Simulation summary

With VASP (HSE06), we obtain for mixed H/I-terminated Si(111) (H:I = 2:1) an electron affinity χ of 4.24 eV.
With r²SCAN+rVV10, we obtain for a (10-10)-oriented LaPoF surface (space group #194) an E_vac − E_VBM of 4.38 eV.